Calculated properties

[an optimally tuned hybrid (PBE-based)] beta-NNbO: optimally tuned short-range exact-exchange fraction = 11.6 %, position variance ⟨r²⟩ − ⟨r⟩² of the tuning Wannier function = 2.04 Å²